Simulation summary

| Formula | Case | Functional | Remark | Change in vacuum level on adsorption [eV] | Absolute value of the Hirshfeld magnetic moment on the adsorbate [Bohr magnetons] |
|---|---|---|---|---|---|
| adsorbed NH<sub>2</sub> on Si(111):F with every surface Si site bearing one F | coverage 0.87 per nm², intact | r²SCAN+rVV10 | an idealized termination | -0.62 | 0.14 |